Computed values

When Cs2RbEuCl6 (R-3m, No. 166) is calculated with r2SCAN+rVV10, the Eu–Cl nearest-neighbor distance is 2.67 Å, the Rb–Cl nearest-neighbor distance is 3.14 Å and the Cs–Cl nearest-neighbor distance is 3.56 Å.